intermetallic Ca2Mg7 (space group No. 166) / r2SCAN / reflectivity at 450 nm: 74 % / reflectivity at 550 nm: 76 % / reflectivity at 633 nm: 78 % / reflectivity at 650 nm: 78 %
Y2Ag2Si3 (yttrium silver silicide) (space group No. 63) / r2SCAN / reflectivity at 450 nm: 48 % / reflectivity at 550 nm: 50 % / reflectivity at 633 nm: 51 % / reflectivity at 650 nm: 51 %
intermetallic Fe4Co3 (space group No. 139) / r2SCAN / reflectivity at 450 nm: 50 % / reflectivity at 550 nm: 50 % / reflectivity at 633 nm: 54 % / reflectivity at 650 nm: 55 %
intermetallic Ir2AuIn4 (space group No. 166) / r2SCAN / reflectivity at 450 nm: 56 % / reflectivity at 550 nm: 54 % / reflectivity at 633 nm: 57 % / reflectivity at 650 nm: 58 %